Calculated properties

At the r2SCAN+rVV10 level, rhombohedral yttrium nitride (Y4N3) [R-3m] shows a layer height h from lowest to highest nucleus of 8.21 Å, a lattice strain on going from bulk to free-standing monolayer of -0.2 %, a basal spacing of the crystal of 11.49 Å and a shortest interatomic distance between layers of 3.86 Å.

At the HSE level, a substitutional barium impurity at the rubidium site in monoclinic rubidium terbium scandium telluride (Rb2TbScTe4) [P2/m] (site multiplicity 1, Wyckoff letter e, coordinates 0.5 0.5 0) (remark: 4f levels left out) shows a transition level ε(+/0) measured from the VBM of 1.66 eV and a transition level ε(+/0) measured down from the CBM of 0.05 eV.

At the r²SCAN level, a disordered solid solution of Ba5Nb1.5Ta2.5O15 [P-3m1] shows a mean atomic volume of 14.4 Å3/atom.

According to r2SCAN with HSE06 band edges, a substitutional carbon impurity at the phosphorus site in zinc-blende aluminium phosphide [F-43m] has a transition level ε(0/-) measured from the VBM of 0.14 eV and a transition level ε(0/-) measured down from the CBM of 2.15 eV.

At the r2SCAN with HSE06 band edges level, antisite phosphorus on the sulfur sublattice in tetragonal CuIn2PS2 [I-4m2] (in the growth environment that most promotes this defect) (remark: further charges may be stable) shows a charge-state -1 formation energy (EF at the VB maximum) of 1.40 eV.

According to HSE, the (110) surface of Zn4B6O13 [I-43m] (ending in half a plane of Zn over 3 O, from the bulk band edges) has an ionization potential of 8.66 eV.

According to r2SCAN with HSE06 band edges, a substitutional iron impurity at the germanium site in monoclinic Ag2GeHgS4 [Pc] (in the growth environment that most promotes this defect) (remark: further charges may be stable) has a charge-state -1 formation energy (EF at the VB maximum) of 1.53 eV and a charge-state -2 formation energy (EF at the VB maximum) of 3.51 eV.

According to r²SCAN, triclinic CoEu2O14S2Te2 [P-1] has a saturation magnetization of 0.52 T and a spin polarisation P(EF) of 100 %.

According to r2SCAN+rVV10, monoclinic Cu2Se2SnTe2Zn(001) surface [C2] (outermost layer Cu, subsurface Se) has a work function Φ of 5.23 eV.

At the HSE level, a substitutional fluorine impurity at the sulfur site in tetragonal yttrium thiophosphate (YPS4) [I41/acd] (Wyckoff position 32g (0.09, 0.11, 0.0)) shows a transition level ε(+/-) measured from the VBM of 1.83 eV and a transition level ε(+/-) measured down from the CBM of 1.38 eV.

At the r²SCAN level, the (0001) face of hexagonal titanium niobium gallium carbide (TiNbGaC) [P-6m2] (outermost layer Ti, subsurface C) shows a work function Φ of 4.53 eV.

At the r2SCAN with HSE06 band edges level, a substitutional promethium impurity at the lithium site in monoclinic lithium titanium fluoride (LiTiF5) [C2/c] (in the growth environment that most promotes this defect) (remark: further charges may be stable) shows a midgap formation energy of -2.61 eV.

At the HSE level, Al on Si's site next to F on O's site in alpha-quartz SiO2 [P3221] shows a binding energy of the complex ((Al_Si-F_O)[+] formed from Al_Si[0] + F_O[+], positive = bound) of 0.94 eV, a binding energy of the complex ((Al_Si-F_O)[0] formed from Al_Si[-] + F_O[+], positive = bound) of 2.18 eV and a binding energy of the complex ((Al_Si-F_O)[2-] formed from Al_Si[-] + F_O[-], positive = bound) of -0.91 eV.

At the PBE0 level, Al on Hf's site next to Y on Zr's site in HfZrO4 [Pc] (an ordered alloy) (remark: the host may rearrange around Al_Hf–Y_Zr(0)) shows a binding energy of the complex ((Al_Hf-Y_Zr)[0] formed from Al_Hf[0] + Y_Zr[0], positive = bound) of 1.33 eV.

At the r²SCAN level, the (100) face of orthorhombic lithium neodymium germanide (Li2Nd2Ge3) [Cmcm] (outermost layer Li2Nd2Ge3, subsurface Li2Nd2Ge3) shows an outward relaxation of surface Nd atoms relative to the slab center of -0.15 Å and an outward relaxation of surface Li atoms relative to the slab center of 0.24 Å.

At the r²SCAN level, Pb2ZrTiO6 [P4mm] shows a mean atomic volume of 13.8 Å3/atom.